DFT results

Ar–Re pair (neutral atoms, isolated), lowest state found, head-on (180° c.m. scattering), c.m. energies
functional: scalar-relativistic Hartree-Fock
remark: not checked against measurements; lacks spin-orbit coupling, which matters here
minimum interatomic separation R_min in a collision at 1 eV: 2.638 Å
minimum interatomic separation R_min in a collision at 3 eV: 2.152 Å
minimum interatomic separation R_min in a collision at 10 eV: 1.739 Å
minimum interatomic separation R_min in a collision at 30 eV: 1.418 Å
minimum interatomic separation R_min in a collision at 100 eV: 1.096 Å

an isolated pair of neutral Cu and Hf atoms, lowest electronic state found, head-on collision, by centre-of-mass energy
functional: scalar-relativistic ωB97M-V
remark: not checked against measurements; lacks spin-orbit coupling, which matters here
minimum interatomic separation R_min in a collision at 1 eV: 1.915 Å
minimum interatomic separation R_min in a collision at 3 eV: 1.779 Å
minimum interatomic separation R_min in a collision at 10 eV: 1.551 Å
minimum interatomic separation R_min in a collision at 30 eV: 1.321 Å
minimum interatomic separation R_min in a collision at 100 eV: 1.072 Å

an isolated pair of neutral Ti and Ta atoms, lowest electronic state found, head-on collision, by centre-of-mass energy
functional: scalar-relativistic ωB97M-V
remark: not checked against measurements
minimum interatomic separation R_min in a collision at 300 eV: 0.836 Å
minimum interatomic separation R_min in a collision at 1000 eV: 0.618 Å
minimum interatomic separation R_min in a collision at 3000 eV: 0.4427 Å

Ne–Hf pair (neutral atoms, isolated), lowest state found, head-on (180° c.m. scattering), c.m. energies
functional: scalar-relativistic MP2
remark: not checked against measurements; lacks spin-orbit coupling, which matters here; less sure, as one determinant describes the pair poorly
minimum interatomic separation R_min in a collision at 100 eV: 0.935 Å
minimum interatomic separation R_min in a collision at 300 eV: 0.711 Å

Sr–Sn pair (neutral atoms, isolated), lowest state found, head-on (180° c.m. scattering), c.m. energies
functional: scalar-relativistic LDA
remark: not checked against measurements
minimum interatomic separation R_min in a collision at 1 eV: 2.291 Å
minimum interatomic separation R_min in a collision at 3 eV: 2.104 Å
minimum interatomic separation R_min in a collision at 10 eV: 1.813 Å
minimum interatomic separation R_min in a collision at 30 eV: 1.526 Å
minimum interatomic separation R_min in a collision at 100 eV: 1.207 Å
minimum interatomic separation R_min in a collision at 300 eV: 0.937 Å

Rh–Ag pair (neutral atoms, isolated), lowest state found, head-on (180° c.m. scattering), c.m. energies
functional: scalar-relativistic Hartree-Fock
remark: not checked against measurements
minimum interatomic separation R_min in a collision at 1000 eV: 0.700 Å
minimum interatomic separation R_min in a collision at 3000 eV: 0.502 Å

an isolated pair of neutral Be and Hf atoms, lowest electronic state found, head-on collision, by centre-of-mass energy
functional: scalar-relativistic CCSD(T)
remark: not checked against measurements
minimum interatomic separation R_min in a collision at 300 eV: 0.574 Å
minimum interatomic separation R_min in a collision at 1000 eV: 0.3827 Å
minimum interatomic separation R_min in a collision at 3000 eV: 0.245 Å

He–Sr pair (neutral atoms, isolated), lowest state found, head-on (180° c.m. scattering), c.m. energies
functional: scalar-relativistic Hartree-Fock
remark: not checked against measurements
minimum interatomic separation R_min in a collision at 1 eV: 2.052 Å
minimum interatomic separation R_min in a collision at 3 eV: 1.647 Å
minimum interatomic separation R_min in a collision at 10 eV: 1.287 Å
minimum interatomic separation R_min in a collision at 30 eV: 0.960 Å
minimum interatomic separation R_min in a collision at 100 eV: 0.649 Å
minimum interatomic separation R_min in a collision at 300 eV: 0.4374 Å